When a neutral tin vacancy defect (Vac_{Sn}) (site 3 of 3) in MgSn3Zn2O6 [Cm, #8] (24-atom supercell) is calculated with r2SCAN+D3(BJ), the average displacement of first-nearest-neighbor atoms away from the defect site is 0.293 Å and the largest displacement of a host atom is 1.288 Å.
We ran r2SCAN+D3(BJ) on a neutral selenium vacancy defect (Vac_{Se}) (site 2 of 10) in Ta2Nb2MoSe10 [R3m, #160] (45-atom supercell) and found that its average displacement of first-nearest-neighbor atoms away from the defect site is 0.266 Å and its largest displacement of a host atom is 0.551 Å.
We ran r2SCAN on a neutral palladium vacancy defect (Vac_{Pd}) in Ta3Pd [Pm-3n, #223] (32-atom supercell) and found that its average displacement of first-nearest-neighbor atoms away from the defect site is -0.050 Å and its largest displacement of a host atom is 0.060 Å.
When a neutral Mg-on-Co antisite in MgRhCoSi [F-43m] (32-atom cell) is calculated with r2SCAN, the average displacement of first-nearest-neighbor atoms away from the defect site is 0.084 Å and the largest displacement of a host atom is 0.094 Å.
When a neutral germanium vacancy defect (Vac_{Ge}) (site 3 of 5) in Zr4AlGe7 [C2, #5] (48-atom supercell) is calculated with r2SCAN, the average displacement of first-nearest-neighbor atoms away from the defect site is -0.015 Å and the largest displacement of a host atom is 0.097 Å.
When a neutral platinum antisite on the iridium site (Pt_{Ir}) in YIrPtSi2 [P4/nmm, #129] (40-atom supercell) is calculated with r2SCAN, the average displacement of first-nearest-neighbor atoms away from the defect site is 0.054 Å and the largest displacement of a host atom is 0.054 Å.
When a neutral nickel vacancy defect (Vac_{Ni}) (site 2 of 3) in PdNi3Se6 [R3, #146] (30-atom supercell) is calculated with r2SCAN, the average displacement of first-nearest-neighbor atoms away from the defect site is -0.040 Å and the largest displacement of a host atom is 0.217 Å.
When a neutral germanium vacancy defect (Vac_{Ge}) in Si4GeSn3 [Amm2, #38] (32-atom supercell) is calculated with PBEsol, the average displacement of first-nearest-neighbor atoms away from the defect site is -0.163 Å and the largest displacement of a host atom is 0.485 Å.
When a neutral Al vacancy (next to 6 Al and 6 Nb) in TiNbAlN [P-6m2] (32-atom cell) is calculated with r2SCAN, the average displacement of first-nearest-neighbor atoms away from the defect site is -0.011 Å and the largest displacement of a host atom is 0.055 Å.
When a neutral sulfur antisite on the selenium site (S_{Se}) (next to 3 Hg and 1 Zn) in HgZnSSe [Pm, #6] (32-atom supercell) is calculated with HSE06, the average displacement of first-nearest-neighbor atoms away from the defect site is -0.085 Å and the largest displacement of a host atom is 0.102 Å.
We ran HSE06 on a neutral Te vacancy (site 2 of 2) in Li2In2STe3 [C2] (32-atom cell) and found that its average displacement of first-nearest-neighbor atoms away from the defect site is -0.052 Å and its largest displacement of a host atom is 0.774 Å.
When a neutral fluorine vacancy defect (Vac_{F}) (next to 1 Ag) in SrAg2BiF8 [P-1, #2] (36-atom supercell) is calculated with r2SCAN, the average displacement of first-nearest-neighbor atoms away from the defect site is 0.097 Å and the largest displacement of a host atom is 0.544 Å.